[DFT (r2SCAN)] Cs2RaP2O6 [R-3m]: mh (∥ ab) = 2.0 m0, hole eff. mass (c direction) = 1.3 m0